Computed values

When CoF2 [P3221] is calculated with r2SCAN+U, the net magnetic moment μ is 0.00 μB/atom.

When orthorhombic YB [Cmcm] is calculated with DFT-r2SCAN, the net magnetic moment μ is 0.00 μB/atom.

When tetragonal Cs2NaMnCl6 [I4/mmm] is calculated with r2SCAN+U, the net magnetic moment μ is 0.40 μB/atom.

When tetragonal BaSeS [P4/mbm] is calculated with DFT-r2SCAN, the net magnetic moment μ is 0.00 μB/atom.